## V2O5 (Pnma), (011) surface, ending in O over V
r²SCAN+rVV10 results
outward relaxation of surface O atoms relative to the slab center: -0.06 Å

## B4 Co2 Mo1 (Immm, #71), (112) surface, top layer B, then CoB
DFT-r2SCAN results
outward relaxation of surface B atoms relative to the slab center: -0.12 Å

## C18H30CdN4O6S2 (P-1, #2), (001) surface, top layer H, then 2 H, OH, H and C2H2
r²SCAN+rVV10 results
outward relaxation of surface H atoms relative to the slab center: 0.01 Å

## Sc3Sb2Se (Immm), (010) surface, ending in Sc3Sb2Se over Sc3Sb2Se
DFT-r2SCAN results
outward relaxation of surface Sc atoms relative to the slab center: -0.19 Å
outward relaxation of surface Sb atoms relative to the slab center: 0.18 Å
outward relaxation of surface Se atoms relative to the slab center: -0.02 Å

## Pd1 Sm1 Sn1 (Pnma, #62), (101) surface, top layer Sm, then Pd1 Sm1 Sn1
DFT-r2SCAN results
outward relaxation of surface Sm atoms relative to the slab center: -0.19 Å

## Cr3Co (Pm-3n), (111) surface, ending in half a plane of Cr over Co
DFT-r2SCAN results
outward relaxation of surface Cr atoms relative to the slab center: 0.17 Å

## B2 Ge1 Mn5 (I4/mcm, #140), (001) surface, top layer half a layer of Ge, then 2 Mn
DFT-r2SCAN results
outward relaxation of surface Ge atoms relative to the slab center: 0.10 Å

## SiP2O7 (silicon pyrophosphate) (P63/m, #176), (0001) surface, top layer half a layer of Si, then 3 O
DFT-r2SCAN results
outward relaxation of surface Si atoms relative to the slab center: -1.95 Å

## Ag2Cr2O7 (silver(I) dichromate) (P-1, #2), (10-1) surface, top layer O (out of CrO), then O, O, Cr (out of CrO) and CrO
DFT-r2SCAN results
outward relaxation of surface O atoms relative to the slab center: 0.04 Å

## La1 O12 Sb5 (R-3m, #166), (10-14) surface, top layer half a layer of Sb, then SbO
DFT-r2SCAN results
outward relaxation of surface Sb atoms relative to the slab center: -0.45 Å

## ZrCuSi (Pnma), (100) surface, ending in half a plane of Zr over half a plane of Zr and Cu
DFT-r2SCAN results
outward relaxation of surface Zr atoms relative to the slab center: -0.14 Å

## LaF3 (lanthanum trifluoride) (P-3c1, #165), (10-11) surface, top layer F, then half a layer of F, half a layer of F and La
DFT-r2SCAN results
outward relaxation of surface F atoms relative to the slab center: -0.19 Å

## Cu1 Ge3 La2 Rh2 (Amm2, #38), (010) surface, top layer Cu1 Ge3 La2 Rh2, then Cu1 Ge3 La2 Rh2
DFT-r2SCAN results
outward relaxation of surface Rh atoms relative to the slab center: -0.27 Å
outward relaxation of surface La atoms relative to the slab center: 0.04 Å
outward relaxation of surface Cu atoms relative to the slab center: 0.07 Å

## marcasite-type cobalt diarsenide, (010) surface, top layer As, then Co
DFT-r2SCAN results
outward relaxation of surface As atoms relative to the slab center: 0.05 Å

## tetra-auricupride (CuAu), (101) surface, top layer CuAu, then CuAu
DFT-r2SCAN results
outward relaxation of surface Au atoms relative to the slab center: 0.05 Å
outward relaxation of surface Cu atoms relative to the slab center: -0.07 Å

## Ir4 Sn4 Sr3 (I-43m, #217), (110) surface, top layer half a layer of Sr, then Sn
DFT-r2SCAN results
outward relaxation of surface Sr atoms relative to the slab center: -0.15 Å

## Al3 Pt5 (Pbam, #55), (041) surface, top layer Pt2Al, then PtAl
DFT-r2SCAN results
outward relaxation of surface Al atoms relative to the slab center: -0.10 Å
outward relaxation of surface Pt atoms relative to the slab center: -0.16 Å

## LaMg2Ni9 (R-3m), (0001) surface, ending in half a plane of Ni over Mg
DFT-r2SCAN results
outward relaxation of surface Ni atoms relative to the slab center: -0.09 Å

## Co5 Ga6 (Immm, #71), (001) surface, top layer Co, then CoGa2
DFT-r2SCAN results
outward relaxation of surface Co atoms relative to the slab center: -0.03 Å

## K4 Na2 O15 Si6 (C2/c, #15), (100) surface, top layer half a layer of K, then O
DFT-r2SCAN results
outward relaxation of surface K atoms relative to the slab center: -0.48 Å

## La1 Rh2 Si2 (I4/mmm, #139), (001) surface, top layer half a layer of La, then Si
DFT-r2SCAN results
outward relaxation of surface La atoms relative to the slab center: -0.28 Å

## Co1 Na3 O3 (P-1, #2), (100) surface, top layer Na, then Na and 2 O
r²SCAN+U results
outward relaxation of surface Na atoms relative to the slab center: -0.19 Å

## Heusler Co2NbAl (Fm-3m), (111) surface, ending in half a plane of Al over Co
DFT-r2SCAN results
outward relaxation of surface Al atoms relative to the slab center: -0.15 Å

## Al2(SeO3)3 (P63/m), (10-10) surface, ending in O over Se and 2 O
DFT-r2SCAN results
outward relaxation of surface O atoms relative to the slab center: -0.41 Å